Simulation summary

Task: estimate the rev-vdW-DF2 result for antimony incorporated at one Al lattice site 4.0 Å beneath the Al3Ta(110) surface (Al-terminated).
Answer: vertical offset of Sb above the highest atoms of the clean substrate -3.93 angstrom, Sb offset from the lattice site 0.04 angstrom, Sb–Ta NN distance 2.72 angstrom, Sb–Al NN distance 2.93 angstrom, net Bader charge of Sb -0.94 e and largest host-lattice atomic displacement u_max 0.10 angstrom